Computed values

We ran r2SCAN on hexagonal LaIr₃Ge₂ in No. 191 and found that its states at Fermi level with spin-orbit coupling is 0.23 per eV per atom.
We ran r2SCAN on Ta7Fe3B8 in P6/mmm and found that its states at Fermi level with spin-orbit coupling is 0.24 per eV per atom and its cohesive energy with spin-orbit coupling is 7.18 eV/atom.
We ran r2SCAN on orthorhombic TiPt₆Cu₅ in No. 65 and found that its states at Fermi level with spin-orbit coupling is 0.40 per eV per atom and its cohesive energy with spin-orbit coupling is 4.99 eV/atom.
We ran r2SCAN on monoclinic Sr₄RhBi in No. 15 and found that its states at Fermi level with spin-orbit coupling is 0.41 per eV per atom.
We ran r2SCAN+rVV10 on monoclinic La₆GaTe₅ in No. 12 and found that its states at Fermi level with spin-orbit coupling is 0.50 per eV per atom.
When rhombohedral Rh₂CuSn₄ in No. 166 is calculated with r2SCAN, the states at Fermi level with spin-orbit coupling is 0.38 per eV per atom.
We ran r2SCAN+rVV10 on rhombohedral Tl₃(SeO₄)₂ in No. 166 and found that its states at Fermi level with spin-orbit coupling is 0.19 per eV per atom.
When rhombohedral Rb₃TlCe₃S₈ in No. 166 is calculated with r2SCAN+rVV10, the states at Fermi level with spin-orbit coupling is 1.06 per eV per atom.
We ran r2SCAN on tetragonal La₂NiPd₃Sn₄ in No. 115 and found that its states at Fermi level with spin-orbit coupling is 0.58 per eV per atom.
We ran r2SCAN on FeRh6Ir in P4/mmm and found that its states at Fermi level with spin-orbit coupling is 0.86 per eV per atom and its cohesive energy with spin-orbit coupling is 5.38 eV/atom.
We ran r2SCAN+rVV10 on Tl3Se2S in Immm and found that its states at Fermi level with spin-orbit coupling is 0.38 per eV per atom.
When Ta3Ni4Si4 in Immm is calculated with r2SCAN, the states at Fermi level with spin-orbit coupling is 0.74 per eV per atom and the cohesive energy with spin-orbit coupling is 6.00 eV/atom.
When tetragonal VNi₉Sb₂ in No. 123 is calculated with r2SCAN, the states at Fermi level with spin-orbit coupling is 0.60 per eV per atom.
When Ti2Rh5Pt in Pbam is calculated with r2SCAN, the states at Fermi level with spin-orbit coupling is 0.62 per eV per atom and the cohesive energy with spin-orbit coupling is 5.83 eV/atom.
We ran r2SCAN on orthorhombic ThSn₂ in No. 63 and found that its states at Fermi level with spin-orbit coupling is 0.33 per eV per atom.
When monoclinic PtAgAu₂Sn₆ in No. 14 is calculated with r2SCAN, the states at Fermi level with spin-orbit coupling is 0.37 per eV per atom.
We ran r2SCAN on Nb4Pt in C2/m and found that its states at Fermi level with spin-orbit coupling is 0.76 per eV per atom and its cohesive energy with spin-orbit coupling is 6.37 eV/atom.
When monoclinic EuPt₂(SO₄)₄ in No. 12 is calculated with r2SCAN, the states at Fermi level with spin-orbit coupling is 0.44 per eV per atom.
We ran r2SCAN on trigonal BaPtOsO₆ in No. 149 and found that its states at Fermi level with spin-orbit coupling is 0.19 per eV per atom.
We ran r2SCAN on orthorhombic Pd₂PtGa in No. 69 and found that its states at Fermi level with spin-orbit coupling is 0.57 per eV per atom.
We ran r2SCAN on tetragonal CaAu₄Zn₉ in No. 140 and found that its states at Fermi level with spin-orbit coupling is 0.32 per eV per atom.
When hexagonal Ti₅Ta in No. 189 is calculated with r2SCAN, the states at Fermi level with spin-orbit coupling is 1.34 per eV per atom and the cohesive energy with spin-orbit coupling is 5.06 eV/atom.
When monoclinic CaPtInSn in No. 12 is calculated with r2SCAN, the states at Fermi level with spin-orbit coupling is 0.30 per eV per atom.
We ran r2SCAN+rVV10 on K2CrPu2Se6 in C2/m and found that its states at Fermi level with spin-orbit coupling is 0.71 per eV per atom.